Simulation summary

| Formula | Space group | System | Method | Remark | Surface energy [J/m2] |
|---|---|---|---|---|---|
| aluminum selenide | Imm2 | (110) slab, 7.3 Å thick film | HSE06 | - | 0.41 |
| ferroelectric orthorhombic hafnium oxide | - | (110) slab, 3.6 Å thick film | PET-OMAD-S+D3(BJ) (machine-learned potential) | - | 1.64 |
| ordered Ba0.5Sr0.5Au2 | P6/mmm | (11-20) slab, 4.8 Å thick film | PET-OMat-S (machine-learned potential) | - | 0.60 |
| AuIn3Sr2 | Cm | (010) slab, 7.3 Å thick film | r2SCAN+SOC | doubtful: it includes the strain energy of another functional's geometry | 0.78 |